Computed values

GGA-PBEsol predicts that ZrHfO2Se2 (Pmm2) (external pressure of 2 GPa) (remark: doubtful) has a mean electronic relative permittivity of 10.48 and a long-wavelength refractive index (mean over directions) of 3.238. r2SCAN meta-GGA predicts that Pt2Ag3 (I4/mmm) has a density of states within about 0.2 eV of the Fermi level of 0.404 states/eV per atom, a shear modulus (Hill average) of 41.25 GPa, a Young's modulus (Hill average) of 113.7 GPa, an elastic constant C11 of 252.8 GPa, an elastic constant C12 of 100.0 GPa and an elastic constant C13 of 130.0 GPa. PET-OMat-S (machine-learned potential) predicts that AlFe2Ta (P4/mmm) has a shear modulus (Hill average) of 108.2 GPa, a Young's modulus (Hill average) of 276.4 GPa, an elastic constant C11 of 369.1 GPa, an elastic constant C12 of 148.6 GPa, an elastic constant C13 of 113.2 GPa and an elastic constant C33 of 371.9 GPa. mBEEF predicts that chalcopyrite AgAlSe2 (I-42d) (remark: doubtful) has a hole mass (harmonic mean over directions) of 0.644 m_e.